Computed values

low-density amorphous structure of InGaZnO4 at 5.24 grams per cubic centimetre, O atom (neighbours Zn at 1.95 Å (which has 4 O), Zn at 1.97 Å (4 O), In at 2.12 Å (6 O), In at 2.37 Å (6 O); 2.49 Å from the defect) at interstitial H (charge 0; as H on metal; nearest metals Zn at 1.8 Å, In at 2.4 Å, Zn at 2.6 Å, In at 2.7 Å and Zn at 2.8 Å) | DFT-r2SCAN (remark: a learned potential made the glass; the structure isn't a minimum in HSE06; this form is never the stable one in HSE06) | integrated s spin density within the atom's PAW sphere 0.004 electrons | p-orbital spin population in the atom's PAW sphere 0.091 electrons
amorphous Ga-Zn oxide (Ga:Zn = 5:1), O atom (neighbours Ga at 1.89 Å (which has 3 O), Ga at 1.96 Å (4 O), Ga at 2.06 Å (4 O), Zn at 2.19 Å (5 O); 5.29 Å from the defect) at an O vacancy holding one H (charge 0; as H on metal; the missing O was bonded to 2 Ga and 2 Zn; nearest metals Zn at 1.8 Å, Ga at 1.9 Å, Zn at 2.2 Å, Ga at 2.3 Å and Ga at 3.2 Å) | LAK on r2SCAN geometries (remark: a learned potential made the glass; this form is never the stable one in HSE06) | integrated s spin density within the atom's PAW sphere 0.006 electrons | p-orbital spin population in the atom's PAW sphere 0.067 electrons
amorphous In-Ga-Zn-O (In:Ga:Zn = 4:2:3), In atom (neighbours O at 2.14, 2.15, 2.16, 2.17, 2.21 and 2.27 Å; nearest metal Zn at 3.20 Å; 4.55 Å from the defect) at an O vacancy (charge +1; the missing O was bonded to 2 In and 2 Zn; nearest metals In at 1.9 Å, Zn at 2.2 Å, In at 2.3 Å, Zn at 2.6 Å and In at 3.4 Å) | DFT-r2SCAN (remark: a learned potential made the glass; this form is never the stable one in HSE06) | integrated s spin density within the atom's PAW sphere 0.001 electrons | p-orbital spin population in the atom's PAW sphere 0.001 electrons | net spin of d character in the atom's projector augmented-wave sphere 0.001 electrons
amorphous In-Ga-Zn-O (In:Ga:Zn = 1:1:2), Zn atom (neighbours O at 1.97, 1.98, 2.01 and 2.02 Å; nearest metal Zn at 2.89 Å; 5.1 Å from the defect) at an O vacancy holding one H (charge 0; as H on metal; the missing O was bonded to 2 Ga and 1 Zn; nearest metals Ga at 1.9 Å, Zn at 2.5 Å, Ga at 2.7 Å, Zn at 3.1 Å and Zn at 3.2 Å) | HSE06 on r2SCAN geometries (remark: a learned potential made the glass; this form is never the stable one in HSE06) | integrated s spin density within the atom's PAW sphere 0.004 electrons | p-orbital spin population in the atom's PAW sphere 0.003 electrons | net spin of d character in the atom's projector augmented-wave sphere 0.001 electrons